First-principles data

InAlSb2 (R3m), +1% biaxial strain in the (0001) plane; DFT (PBEsol); lowest optical phonon at the zone centre (negative if imaginary) 39.56 cm⁻¹
α-Bi2SeO5 (Aem2), +1.8% shear strain between [001] and [100]; r2SCAN+D3(BJ); hole mass (harmonic mean over directions) 2.076 m_e; energy relative to the unstrained cell 0.373 meV/atom; shear stress 0.420 GPa
La2PbI2 (R-3m); r2SCAN+D3(BJ); mean electron effective mass 0.41 electron masses
BaBiAsO6 (P312); SevenNet-0 (machine-learned potential); formation energy -1.58 eV per atom
Cd5BeS3Se3 (P3m1); SCAN (remark: doubtful: it includes the strain energy of another functional's geometry); formation energy -0.73 eV per atom
V4Re3 (I4/mmm); DFT (r2SCAN); volume 13.8 Å³ per atom
PbLaBiZrO6 (R3); r2SCANh; calculated smallest direct gap 3.855 eV; median energy of the optical transitions 7.707 eV
ReWS3Se (P3m1); rVV10; elastic constant C13 16.48 GPa; elastic constant C33 60.28 GPa; elastic constant C44 15.38 GPa; largest spin moment on one atom 0.398 μB; Poisson's ratio (Hill average) 0.291
Ti3Ta2NbGe4 (Amm2), under biaxial strain of +2% in the (001) plane; SOGGA; density of states within about 0.2 eV of the Fermi level 0.376 states/eV per atom
Ti2HfC (P6_3/mmc); DFT (r2SCAN); bulk modulus 139 GPa
InAl3P3As (P3m1), on the lattice of GaAl3P3As; GFN1-xTB (tight binding); elastic constant C44 21.22 GPa; Poisson's ratio (Hill average) 0.353; longitudinal speed of sound in a polycrystal 5.826 km/s; transverse speed of sound in a polycrystal 2.779 km/s; elastic Debye temperature 333.7 K
C2H8MgN2O4Te2 (P2_1/c), at 8 gigapascals; hybrid DFT (HSE06); calculated band gap 3.00 eV
Rh2NiSe6 (C2/m); PET-OMat-S (machine-learned potential); shear modulus (Hill average) 35.08 GPa; Young's modulus (Hill average) 92.20 GPa; Poisson's ratio (Hill average) 0.314; longitudinal speed of sound in a polycrystal 4.274 km/s; transverse speed of sound in a polycrystal 2.226 km/s; elastic Debye temperature 276.7 K
MgGeF6 (P-31c); SevenNet-0 (machine-learned potential); formation energy -2.83 eV per atom
CdPb4S3Se2 (I4/mmm); DFT (r2SCAN); mean electron effective mass 0.28 electron masses
TaVSSe3 (P3m1); rev-vdW-DF2; density of states within about 0.2 eV of the Fermi level 0.568 states/eV per atom; spin polarisation near the Fermi level -4.71 %; largest spin moment on one atom 0.588 μB
Ti3Te4 (C2/m); r2SCAN-L; density of states within about 0.2 eV of the Fermi level 0.943 states/eV per atom
La4In5O13 (Pbam); hybrid DFT (HSE06) (remark: doubtful: it includes the strain energy of another functional's geometry); formation energy -2.44 eV per atom
Sr3HfTiO7 (I4mm), under biaxial strain of +0.75% in the (110) plane; DFT (PBEsol); energy relative to the unstrained cell 1.214 meV/atom; mean in-plane stress, positive in tension 2.045 GPa
Na2PdBr6 (R-3); PET-MAD-S 1.6+D3(BJ) (machine-learned potential); shear modulus (Hill average) 8.82 GPa; Young's modulus (Hill average) 22.93 GPa; elastic constant C11 36.42 GPa; elastic constant C12 14.58 GPa; elastic constant C13 14.23 GPa; elastic constant C33 20.42 GPa
Cd6Ni (R-3); hybrid DFT (HSE06); formation energy 0.05 eV per atom
YRu2Zn3 (P6/mmm); OFR2; density of states within about 0.2 eV of the Fermi level 0.748 states/eV per atom
SrCuTeO6 (P-31c); DFT (r2SCAN); formation energy -1.45 eV per atom
Sc3AuGa3Ge2 (P-62m); HSE12s; density of states within about 0.2 eV of the Fermi level 0.412 states/eV per atom